crystal  system  method  remark  E(+1/0) − EV, with EV of amorphous SiO2 [eV]  conduction band minimum of amorphous SiO2 minus the (+1/0) charge transition level [eV]  trap energy ET − EV for the 0/-1 transition, with EV of 4H-SiC [eV]  E_CBM − ε(0/-1) in 4H-SiC [eV]  E(0/-1) − EV, with EV of amorphous SiO2 [eV]  conduction band minimum of amorphous SiO2 minus the (0/-1) charge transition level [eV]
near-interface V_Si at SiO2/4H-SiC(11-20)  4-fold C-coordinated site in 4H-SiC, 3.8 Å away from interface 1  hybrid DFT (HSE06)  one site in one model; the defect moves or rebonds away from this site; this method missed its lab check  4.41  3.06  2.17  0.96  4.56  2.91